Q: What does HSE06+D3 give for C6H16Al2Cl4N2 in P-1 (-0.5% uniaxial strain along [010])?
A: The longest Cl–neighbour distance in the first coordination sphere is 2.114 Å.

Q: What does SevenNet-l3i5 (machine-learned potential) give for monoclinic gallium orthoarsenate in P2_1/c, No. 14?
A: The incompressibility is 182 GPa.

Task: estimate the r²SCAN result for trigonal PbGe3 in P3m1, No. 156.
Answer: formation energy from the elements 0.14 eV atom⁻¹

Q: What does PBEsol give for orthorhombic Ti3Co5Al4 in Pmm2, No. 25 (biaxial ε∥ = +4.5%, (010) plane)?
A: The longest Al–neighbour distance in the first coordination sphere is 3.607 Å and the strain perpendicular to the (010) plane is -3.653 %.

Task: estimate the r²SCAN result for orthorhombic MnPd3Ag4 in Immm, No. 71 (ferromagnetic (110) sheets with alternating magnetization).
Answer: ρ 10.39 g/cm3 and average nearest-neighbour interatomic distance 2.782 Å

Q: What does PBEsol give for tetragonal Lu4BiSbS4 in P4/mmm, No. 123?
A: The lowest optical phonon frequency at Γ (imaginary shown as negative) is -29.25 1/cm.

Q: What does PBEsol give for monoclinic MnIrZn4 in C2/m, No. 12 (+0.5% [100] uniaxial strain)?
A: The average DOS within approximately ±0.4 eV of the Fermi level is 0.356 states/eV per atom, the maximum local spin moment is 3.509 Bohr magnetons, the energy relative to the unstrained structure is 0.187 meV per atom and the uniaxial stress σ (positive in tension) is 0.904 GPa.

Q: What does r²SCAN give for rhombohedral MgY2SiSe6 in R-3, No. 148?
A: The hole eff. mass (directional harmonic avg.) is 0.301 m₀.

Q: What does r2SCAN+D4 give for triclinic C6H2B2Cl2O4 in P-1, No. 2 (remark: doubtful)?
A: The hole eff. mass (directional harmonic avg.) is 2.059 m₀.

Task: estimate the SevenNet-0 (machine-learned potential) result for MnPt3 in P4/mmm (+0.8% biaxial strain in the (001) plane).
Answer: energy relative to the unstrained structure 1.439 meV per atom and mean biaxial stress (tension positive) 2.001 GPa

Q: What does TASK give for Rb2LiAuH6 in I4/mmm (-1% uniaxial strain along [100]) (remark: doubtful)?
A: The CBM effective mass is 1.29 m₀.

Task: estimate the SevenNet-l3i5 (machine-learned potential) result for CrFe5Pt in R3m (remark: without LO-TO splitting).
Answer: highest Γ-point phonon frequency 456 1/cm

Task: estimate the PBEsol result for cubic Nb2MoNi in Fm-3m, No. 225 (fixed Nb2MoRu cell).
Answer: average nearest-neighbour interatomic distance 2.739 Å and ⟨dNN⟩ (Ni site, 8-fold coordination) 2.739 Å

Q: What does r²SCAN give for KScRu2O6 in P4/mmm (at 12 GPa)?
A: The cell volume per atom is 10.9 Å^3/atom.

Task: estimate the r²SCAN result for rhombohedral Cd3SnZnSe5 in R3m, No. 160.
Answer: cell parameter a 4.009 Å, c lattice constant 49.40 Å, ρ 6.636 g/cm3 and average nearest-neighbour interatomic distance 2.815 Å

Q: What does PBEsol give for monoclinic WMoPAs3 in Cm, No. 8?
A: The calculated E_gap is 0.00 eV.

Q: What does r2SCAN+rVV10 give for cubic V3Co in Pm-3n, No. 223 (-2% [001] uniaxial strain)?
A: The calculated E_gap is 0.00 eV.

Task: estimate the WC result for triclinic Co4Pd5PtNi2 in P1, No. 1 (P1-ordered, unlike-pair fraction 25%).
Answer: net magnetic moment μ 0.91 μB/atom

Q: What does optPBE-vdW give for rhombohedral MgBi2Te4 in R-3m, No. 166 (remark: without LO-TO splitting)?
A: The highest Γ-point phonon frequency is 199 1/cm.

Task: estimate the PBEsol+DMFT result for VMnAl2 in P4/mmm.
Answer: maximum dynamically screened moment of a d shell in the paramagnetic state 2.307 Bohr magnetons and largest equal-time local magnetic moment of any d shell 2.781 Bohr magnetons

Q: What does PBEsol give for Sr2TiBiSe6 in R-3?
A: The formation energy from the elements is -1.08 eV atom⁻¹.

Task: estimate the PBEsol result for ScInB2N4 in P4/mmm.
Answer: stiffness matrix element C33 357.0 GPa, stiffness matrix element C44 127.6 GPa, Hill-averaged Poisson ratio 0.260, longitudinal acoustic velocity (polycrystalline average) 8.557 km s⁻¹, isotropic aggregate VS 4.876 km s⁻¹ and Debye temperature from elastic constants 761.8 K

Q: What does MACE-MPA-0 (machine-learned potential) give for Cs2RhCl4IBr in I4mm (remark: doubtful: it relaxed to a cell whose proportions differ from the given one's by over 8%)?
A: The incompressibility is 9 GPa.

Q: What does r²SCAN give for hexagonal NiCu6Ge in P-6m2, No. 187?
A: The cell volume per atom is 11.7 Å^3/atom.